PBEsol on HSE06 geometries predicts that interstitial Al in alpha-Al2O3 (R-3c) (charge +2, spin 1/2, about C3 symmetry, nucleus: O with 4 Al at 1.85 to 1.97 Å, 4.34 Å from the atom with the most spin, mean of 3 alike) (remark: this charge is never the stable one) has a ¹⁷O Fermi contact term of -10.7 MHz, an anisotropic ¹⁷O hyperfine coupling constant b (A∥ = a + 2b) of -0.68 MHz, a quadrupolar coupling constant χ of oxygen-17 of 2.06 MHz and a site spin magnetisation (Voronoi-cell integration) of 0.006 electrons.

ωB97M-V/SMD//B3LYP-D4 predicts that the first intermediate in the aqueous cleavage of the Si-Si bond of Si(SiH3)F2-SiH3 (a cluster model of silicon) by OH⁻ (3 further explicit waters, etchant at 1 mol/L, associative path; at this point: adduct) has a Wiberg index of the scissile Si–Si bond to the leaving group of 0.91, an IAO partial charge of the central Si of 1.18 e, a q_IAO(leaving Si) of 0.28 e and a Si–O Wiberg index for the newly created bond of 0.68.

harmonic transition-state theory on optB88-vdW//rev-vdW-DF2 gives CH2C(C)CHC* dissociation into CH2CCHC* and C* on Ru(0001) (remark: the same calculation in rev-vdW-DF2 missed its lab check on barriers) a log₁₀ of the forward rate constant kf (s⁻¹) at 200 °C of -2.2, a log₁₀ of the forward rate constant kf (s⁻¹) at 300 °C of 0.5, a log₁₀ of the forward rate constant kf (s⁻¹) at 400 °C of 2.4 and a log10 of the reverse rate constant in s⁻¹ at 300 °C, per site at unit coverages of 1.1.

transition-state theory on HSE06-D3(BJ)//r²SCAN+rVV10 predicts that the reaction O-H* + Mo(C6H6)2 → O-Mo(C6H6)(C6H6·H)* at a full inhibitor layer of acetic acid (bound by AcOH + OH* → C2H3O2* + H2O; 3.4 per nm²) on a-SiO2 with a surface OH coverage of 4.1 per nm² (1.45 nm² periodic slab, gas held at 10 Pa) (remark: not checked against measurements; a structure isn't fully relaxed; one patch of a glass that a learned potential made; the product can fall back, so it assumes a further step that takes 1 s; the slab has a lower form; with estimated vibrations) has a log10(r_net / s⁻¹) per site at 150 °C, competing reactions neglected of -32.4, a log10(r_net / s⁻¹) per site at 250 °C, competing reactions neglected of -28.9 and a log10(r_net / s⁻¹) per site at 350 °C, competing reactions neglected of -26.5.

LAK on r²SCAN geometries gives an O atom (bonded to 2 In, 1 Ga and 1 Zn; 3.67 Å from the defect) at interstitial H (charge -1; as a hydroxyl; nearest metals Zn at 2.2 Å, Zn at 2.3 Å, In at 2.5 Å, In at 2.6 Å and In at 2.7 Å) in melt-quenched amorphous InGaZnO4 (quench rate 270 K/ps) (remark: such values missed their lab check; a learned potential made the glass; metals trap two of the electrons, and in HSE06 such forms are almost never as stable as charge +1; includes a lasting rearrangement of the glass) an electric quadrupole coupling constant C_Q of the O-17 nucleus of 2.20 MHz.

r2SCAN meta-GGA predicts that H_O (one H on an O site) in amorphous In-Ga-Zn oxide with In:Ga:Zn = 10:1:1 (q = -1, H–Ga = 1.59 Å, nearest O at 2.79 Å from H) (remark: a learned potential made the glass; this method's wavenumbers just missed their lab check) has a highest harmonic vibrational frequency of H of 1753 1/cm and a Bader charge of H of -0.45 e.

HSE06 on r²SCAN geometries gives an In atom (bonded to 6 O; 3.26 Å from the defect) at interstitial H (charge -1; as H on metal; nearest metals In at 2.0 Å, In at 2.0 Å, In at 2.7 Å, In at 3.1 Å and In at 3.2 Å) in amorphous In-Zn-O with In:Zn = 5:1 (remark: such values missed their lab check, which had only other elements; a learned potential made the glass; usually not the lowest form at this charge; includes a lasting rearrangement of the glass) an indium-115 quadrupolar coupling C_Q of -186 MHz.

r²SCAN with HSE06 band edges predicts that an interstitial W atom in ordered In0.125Al0.875N (Cm) (alloy with ordered site occupancies) (remark: a lower state may be missing; a charge may not be stable; a further charge may be stable) has a highest stable defect charge state of 6 e.

transition-state theory on optB88-vdW//r²SCAN+rVV10 predicts that the reaction OH* + BuPO3H2 → O2P(OH)Bu* + H2O (BuPO3H2 = butylphosphonic acid) on O-terminated TiN(111) with 1 ML O on the sites of the next N layer and H on 1/3 of the O atoms (0.93 nm² periodic slab, gas held at 10 Pa) (remark: r2SCAN+rVV10 missed its lab check on sticking probabilities; from a constrained structure, not a true saddle; with estimated vibrations) has a log10(r_net / s⁻¹) per site at 150 °C, competing reactions neglected of -17.7, a log10(r_net / s⁻¹) per site at 250 °C, competing reactions neglected of -12.5, a log10(r_net / s⁻¹) per site at 350 °C, competing reactions neglected of -11.0 and a log10(r_net / s⁻¹) per site at 450 °C, competing reactions neglected of -10.0.

r²SCAN+rVV10 gives a Cl atom (in Cl2In; bonded to In, and to Si of the surface) of reacted InCl3 (split into Cl2In (on Co and Si) and Cl (on Co and Si)) on bare CoSi2(111), ending in a Si-Co-Si trilayer (coverage 0.91 per nm²) (remark: other products may be lower) a Cl–In bond length of 2.77 Å, an interatomic distance of the Cl-Si bond (adsorbate to substrate) of 2.21 Å and a vertical position with respect to the top non-H surface atom prior to adsorption of 2.1 Å.

r²SCAN ΔSCF predicts that an O atom (neighbours Ga at 1.81 Å (which has 5 O), Ga at 1.83 Å (4 O), Zn at 1.92 Å (4 O); 3.01 Å from the defect) at an O vacancy holding one H (charge -1; as H on metal; the missing O was bonded to 2 Ga and 1 Zn; nearest metals Ga at 1.7 Å, Zn at 1.8 Å, Ga at 2.5 Å, Zn at 3.1 Å and Zn at 3.3 Å) in amorphous Ga-Zn-O with Ga:Zn = 1:5 (remark: not checked against measurements; a learned potential made the glass; metals trap two of the electrons, and in HSE06 such forms are almost never as stable as charge +1; without the cell's charged background, about 0.2 eV higher per unit of positive charge) has a XPS chemical shift ΔEb of the O 1s level relative to its mean in the defect-free film of -0.36 eV.

r²SCAN+rVV10 predicts that a single Ru adatom on Co(0001) with In in a quarter of its top layer (remark: not checked against measurements; the adatom is metastable, as it's lower once it enters or rearranges the surface; the added element's arrangement is assumed) has an adatom migration barrier for hopping in the most favorable direction of 1.083 eV and an exchange diffusion barrier with a surface atom of 1.582 eV.

rev-vdW-DF2//r²SCAN+rVV10 gives MoO2Cl2 adsorbed on a full inhibitor layer of methanesulfonic acid (bound by MeSO3H → CH3SO3* + ½ H2; 5.9 per nm²), less one molecule per cell, on pristine Mo(110) (in-plane cell area 1.54 nm²) (remark: not checked against measurements; the reference layer relaxed to a lower form) a molecular E_ads, negative for exothermic adsorption of -1.14 eV.

HSE06 on r²SCAN+rVV10 geometries predicts that a free-standing ZrO2 slab (parent phase: monoclinic P21/c, orientation: (-101), cation layers: 8) (biaxially strained by -1.5%, no adsorbates) (remark: not checked against measurements) has a surface energy per unit area (mean of both faces, relative to the equally strained crystal) of 1.34 J/m², a formation energy from unstrained monoclinic (P21/c) bulk of 366.5 meV per cation, an energy of the equally strained parent crystal relative to the unstrained bulk monoclinic (P21/c) phase of 7.7 meV per cation and an abs(E_vac(top face) − E_vac(bottom face)) of 0.00 eV.

ωB97X-D3(BJ) gives gaseous PCl2(NHtBu) (name: (tert-butylamino)dichlorophosphine) a shortest P–Cl bond length (central atom to ligand) of 2.055 Å, a center-to-ligand d_max(P–Cl) of 2.102 Å, a d(P–N) of 1.657 Å, a bond angle ∠(Cl–P–Cl) of 98 deg, a minimum Cl-P-N angle of 97 deg and a θ_max(Cl–P–N) of 105 deg.

harmonic transition-state theory on optB88-vdW//rev-vdW-DF2 predicts that the reaction Rh(cod)(Cp)* → Rh(cod)* + (Cp)* on Rh(111) precovered with 10.2 H per nm² (1.57 nm² cell, cod: 1,5-cyclooctadiene) (remark: the same calculation in rev-vdW-DF2 missed its lab check on clean surfaces' barriers; the saddle is mainly another motion than the bond's breaking; may be too fast, as any rise to the separated fragments isn't counted) has a log₁₀ of the forward rate constant kf (s⁻¹) at 200 °C of 5.7, a log₁₀ of the forward rate constant kf (s⁻¹) at 300 °C of 6.9 and a log₁₀ of the forward rate constant kf (s⁻¹) at 400 °C of 7.7.